When Mg3VO4 in P63/mmc is calculated with r²SCAN, the largest atom-resolved magnetic moment is 2.05 Bohr magnetons, the net magnetization is 0.00 T and the lowest energy among non-FM spin configurations, referenced to FM is -491 meV per magnetic atom.